Computed values

Crystal & System & Method & Remark & Segregation energy from its most stable site in bulk Mo (negative if bound) (most stable site) [eV] \\
\hline
B at the Σ5 (210)[001] symmetric tilt grain boundary in bcc Mo & 1.13 solute atoms per nm² & r2SCAN & this method missed its lab check & -3.21 \\